Computed values

According to DFT-r2SCAN, orthorhombic Sc$_6$PtGa$_5$ [Cmmm] has a Ga 4p orbital occupancy per atom of 2.4 and a mean energy of the filled gallium 4p states measured from the Fermi level of -2.82 eV.
According to DFT-r2SCAN, tetragonal CaAuAl$_3$ [I4mm] has a calculated VBM–CBM gap of 0.00 eV.
According to DFT-r2SCAN, monoclinic PdPtAu [C2/m] has a density of states at the Fermi level of 0.91 per eV per atom.
According to r2SCAN+U, monoclinic SrMoF$_5$ [C2/c] has a hole eff. mass (b direction) of 35 m_0 and an effective mass of holes in the a direction of 42 m_0.